crystal; symmetry; case; functional; ionization potential [eV]
stannite Cu2HgSiTe4; I-42m; (001) surface; r2SCAN; 4.75
(11-22)-oriented ZnKN surface; P6_3/mmc, hexagonal; -; r2SCAN; 1.53